Calculated properties

r²SCAN+rVV10 gives the reaction SnCl2(g) → SnCl2* (addition to dangling bonds; the Sn atom bridges the two sites) at neighbouring atoms of two dimers in one row (bare Ge and bare Ge) on clean Si(001)-2×1 (2.36 nm² cell) (remark: other bonds change too; the saddle covers only part of the step; the saddle may be that of another motion) a distance between Sn and Ge at the transition state, the shorter of two bonds the reaction forms of 2.72 angstrom, a distance between Sn and Ge at the transition state, the longer of two bonds the reaction forms of 3.90 angstrom and a lower bound on the imaginary vibrational wavenumber of the transition state of 43 cm^-1.